DFT results

Task: estimate the HSE06 on r²SCAN geometries result for an In atom (bonded to 5 O; 2.22 Å from the defect) at an O vacancy (charge +2; the missing O was bonded to 3 In; nearest metals In at 2.1 Å, In at 2.2 Å, In at 2.2 Å, Zn at 3.0 Å and In at 3.2 Å) in amorphous InGaZnO4 (remark: such values missed their lab check, which had only other elements; a learned potential made the glass; the sign means little, as η is near 1).
Answer: C_Q(¹¹⁵In) 244 MHz